Within DFT-r2SCAN, an H atom (of a hydroxyl; nearest O at 0.986 and 1.77 Å; its O has Ga at 2.00 Å (which has 5 O), In at 2.19 Å (5 O), In at 2.40 Å (6 O)) at interstitial H (charge +1; as a hydroxyl; nearest metals Ga at 2.5 Å, In at 2.6 Å, Ga at 2.6 Å, In at 2.7 Å and In at 2.9 Å) in amorphous In-Ga oxide (In:Ga = 1:2) (remark: such values missed their lab check, which had only other elements; a learned potential made the glass) is found to have a quadrupolar coupling C_Q(²H) of 0.228 MHz and a quadrupolar asymmetry parameter ηQ of 0.01.

Within DFT-HSE06, the Cu interstitial in zinc-blende SiGe (alloy with ordered site occupancy, spin-only moment 0 μ_B at charge state +1, 1 μ_B at charge state 0) (remark: such values missed their lab check) is found to have a relaxation energy in charge state +1, from the equilibrium geometry of charge state 0 of 0.01 eV, a dimensionless Huang–Rhys coupling constant S for the defect relaxing in charge state +1 from its charge 0 geometry of 0.51, an effective phonon energy at charge +1, +1/0 configuration coordinate of 29 meV, a relaxation energy in charge state 0, from the equilibrium geometry of charge state +1 of 0.01 eV, a dimensionless Huang–Rhys coupling constant S for the defect relaxing in charge state 0 from its charge +1 geometry of 0.49 and an effective phonon energy at charge 0, +1/0 configuration coordinate of 28 meV.